r2SCAN predicts that Zr4N3 [C2/m] has a formation energy of -1.7 eV atom⁻¹.
r2SCAN gives a random alloy of Cu₀.₂₆₇Pd₀.₇₃₃RhO₂ [R-3m] a formation energy of -0.7 eV atom⁻¹.
r2SCAN gives hexagonal Ba₃Te₂O₉ [P6₃/mmc] a formation energy of -2.2 eV atom⁻¹.
r2SCAN predicts that a random alloy of Sc2S2.65Se0.35 [Fddd] has a formation energy of -2.2 eV atom⁻¹.
r²SCAN+rVV10 predicts that monoclinic Tl₄LaF₇ [C2/m] has a formation energy of -2.6 eV atom⁻¹.
r2SCAN predicts that a random alloy of CuGa0.5Rh0.5O2 [R-3m] has a formation energy of -1.2 eV atom⁻¹.
r2SCAN predicts that tetragonal CuHg₂GaS₄ [I-4] has a formation energy of -0.5 eV atom⁻¹.
r2SCAN predicts that MAX-phase Ti₂GaC has a formation energy of -0.9 eV atom⁻¹.
r²SCAN+rVV10 predicts that a random alloy of CuIn₀.₁Al₀.₉Te₂ [I-42d] has a formation energy of -0.4 eV atom⁻¹.
r²SCAN+U predicts that a random alloy of Sr₃V₁.₅Ti₀.₅O₇ [I4/mmm] has a formation energy of -3.1 eV atom⁻¹.
r²SCAN+U gives a random alloy of Fe₁.₅In₀.₅O₃ [R-3c] a formation energy of -1.7 eV atom⁻¹.
r2SCAN gives orthorhombic SrSi₂O₅ [Cmce] a formation energy of -3.1 eV atom⁻¹.
r²SCAN+rVV10 predicts that hexagonal PbO [P6₃mc] has a formation energy of -1.2 eV atom⁻¹. As measured, PbO (red, P4/nmm) has a formation enthalpy of -218.99 kJ/mol (298 K).
r²SCAN+rVV10 gives rock-salt CaTe [Fm-3m] a formation energy of -1.9 eV atom⁻¹. When CaTe (Fm-3m) is measured, the formation enthalpy is -65 kcal/mol (NaCl type, 298 K).
r2SCAN predicts that quadruple perovskite CaCu₃Mn₄O₁₂ has a formation energy of -1.8 eV atom⁻¹.
r2SCAN gives brookite TiO₂ a formation energy of -3.3 eV atom⁻¹. Experiment gives it a formation enthalpy of -941.8 kJ/mol (brookite, 298 K).
r2SCAN predicts that a random alloy of Pb0.25Rh0.75O2 [P42/mnm] has a formation energy of -0.9 eV atom⁻¹.
r2SCAN predicts that a random alloy of Hf₂Ge₀.₂₅Si₀.₇₅ [I4/mcm] has a formation energy of -0.8 eV atom⁻¹.
r2SCAN predicts that monoclinic Cs(UO₂)₂(C₂O₄)₂(OH)·H₂O [P2₁/m] has a formation energy of -1.9 eV atom⁻¹.
r2SCAN predicts that a random alloy of Ni₀.₄₉₂Co₀.₅₀₈ [Fm-3m] has a formation energy of 0.0 eV atom⁻¹.
r²SCAN+rVV10 predicts that orthorhombic InSnF₃ [Cmc2₁] has a formation energy of -2.2 eV atom⁻¹.
r2SCAN gives a random alloy of Y1.792Lu0.208O3 [Ia-3] a formation energy of -3.9 eV atom⁻¹.
r²SCAN+rVV10 gives triclinic AgC₂S₂O₆F₆ [P-1] a formation energy of -1.4 eV atom⁻¹.
r²SCAN+rVV10 predicts that orthorhombic VSe₅ [Cmcm] has a formation energy of -0.4 eV atom⁻¹.